Computed values

In0.8125Al0.125Ga0.0625As/In0.3125Al0.6875As0.25Sb0.75 on In0.875Al0.125As(001) | HSE06 + SOC | CBO (second layer relative to the first layer) 1.15 eV | VBO (first layer relative to the second layer) -0.393 eV | calculated bandgap of the first layer 0.559 eV | calculated bandgap of the second layer 1.32 eV
Mg5Li2S6 [No. 137], partner: Ag(001) | r2SCAN+rVV10 | interfacial adhesion work W_adh with Ag(001) at the r²SCAN+rVV10 level 0.78 J/m² | adhesion-to-cohesion ratio for contact with silver (001) at the r²SCAN-rVV10 level 0.31 | r2SCAN+rVV10 interfacial energy with Ag(001) 1.24 J/m²
film of Fm-3m BaSe(100) on Pnma Ba3GeO(010) | r2SCAN+rVV10 | work of separation per unit area 0.516 J/m² | shortest interatomic distance across the interface 2.52 angstrom | interfacial dipole energy 0.232 eV
I4/mmm Sr2TiO4(001) on Fd-3m C(100) | r2SCAN+rVV10 | shortest interatomic distance across the interface 1.27 angstrom
F-43m SiGe(110) on top of Cc Cu2GeSe3(010) | r2SCAN+rVV10 with HSE06 band edges | VBO (film relative to the substrate) 0.0840 eV | CBO (film relative to the substrate) 0.609 eV
film of Fm-3m PtIn2(110) on Fm-3m SrSe(100) | r2SCAN+rVV10 | shortest interatomic distance across the interface 2.92 angstrom | interfacial dipole energy 1.54 eV
film of F-43m GaSb(110) on F-43m ZnS(110) | r2SCAN+rVV10 | work of separation per unit area 0.378 J/m² | shortest interatomic distance across the interface 2.40 angstrom | interfacial dipole energy -0.359 eV
ScLaSrSiO6(100) surface [No. 216] | r2SCAN (remark: may be polar) | surface energy σ 1.49 J/m²
film of I4/mmm In(001) on Fm-3m NaBr(100) | r2SCAN+rVV10 (remark: this method failed a lab check: work of separation) | work of separation per unit area 0.246 J/m²
KTa0.5Sb0.5O3/PbHf0.5Ti0.5O3 on La0.5Y0.5ScO3(001) | a dielectric-dependent hybrid + SOC (remark: this method failed a lab check: barrier for electrons) | CBO (second layer relative to the first layer) -0.248 eV
In0.25Ga0.75As0.25Sb0.75/In0.25Al0.3125Ga0.4375As0.25Sb0.75 on InAs(001) | HSE06 + SOC | CBO (second layer relative to the first layer) 0.332 eV | VBO (first layer relative to the second layer) 0.132 eV | calculated bandgap of the first layer 0.347 eV | calculated bandgap of the second layer 0.811 eV
Fm-3m SrF2(111) on top of P-3m1 MgCl2(0001) | r2SCAN+rVV10 with HSE06 band edges | VBO (film relative to the substrate) -0.124 eV | CBO (film relative to the substrate) 1.95 eV
Fm-3m CaO(100) on top of I4/mcm Ba3SiO5(110) | r2SCAN+rVV10 with HSE06 band edges | VBO (film relative to the substrate) -0.323 eV | CBO (film relative to the substrate) 0.0495 eV
Ti(0001) on ZrO2-ended BaZrO3(001) (cubic perovskite structure) | r2SCAN+rVV10 with HSE06 band edges | n-type SBH 0.545 eV
P2/c MgWO4(010) on top of P-3c1 Mg4Ta2O9(0001) | r2SCAN+rVV10 with HSE06 band edges | VBO (film relative to the substrate) -0.490 eV | CBO (film relative to the substrate) -1.56 eV
film of Pnma BaCl2(101) on Pnma SrCaGe(101), lattice match 3 | r2SCAN+rVV10 | work of separation per unit area 0.834 J/m² | shortest interatomic distance across the interface 2.81 angstrom | interfacial dipole energy 1.48 eV